Computed values

Formula & Space group & Functional & Result \\
\hline
SnSc$_{4}$Se$_{7}$ (tin scandium selenide) & P$\bar{3}$m1, trigonal & r2SCAN+rVV10 & calculated band-gap energy 0.92 eV \\
BaCdAgGe$_{2}$ (barium cadmium silver germanide) & I$\bar{4}$m2, tetragonal & BEEF-vdW & mean atomic volume 25.3 Å³ per atom \\